Ag2ZnCa3 in P4/mmm by MS2 => volume 24.8 Å³ per atom